Within DFT (PBEsol), Zn5Ag3Al4 (Cm) (remark: doubtful: the cell and its end members may not have kept one structure) is found to have an enthalpy of mixing ΔH_mix from the Cmcm end members Ag₂Al and Zn₂Al of -14.31 meV/atom.